Simulation summary

## 3C-SiC in F-43m, Al-B pair (Al(Si)–B(C)), 3C polytype, charge -1, spin 1/2, about C3v symmetry, nucleus: Si with 4 C at 1.87 to 1.89 Å, 4.66 Å from the atom with the most spin, mean of 3 alike
DD-PBE0 on HSE06 geometries results
Voronoi spin population of the atom: 0.006 electrons

## HfO2 in Pca2_1, Sc-for-Hf substitution (Sc(Hf)), charge +1, spin 1, about C1 symmetry, nucleus: Sc with 7 O at 2.08 to 2.28 Å, part of the defect, 2.15 Å from the atom with the most spin
r2SCAN on HSE06 geometries results
remark: a lower, rearranged state exists; the electron may be partly the host's own
Voronoi spin population of the atom: -0.020 electrons

## A-La2O3, F-Ge pair (F(O)–Ge(La)), charge +1, spin 1/2, on the O site with 6 La at a mean 2.73 Å, about Cs symmetry, nucleus: F with 5 La at 2.54 to 2.91 Å, part of the defect, 3.3 Å from the atom with the most spin
PBEsol on HSE06 geometries results
remark: this charge is never the stable one
Voronoi spin population of the atom: 0.015 electrons

## diamond-cubic Ge in Fd-3m, Bi-S pair (Bi(Ge)–S(Ge)), at the measured lattice, charge 0, spin 1/2, about Cs symmetry, nucleus: Ge with 4 Ge at 2.45 Å, 4.0 Å from the atom with the most spin, mean of 2 alike
PBEsol on HSE06 geometries results
remark: this charge is never the stable one; sensitive to the k-mesh
Voronoi spin population of the atom: 0.037 electrons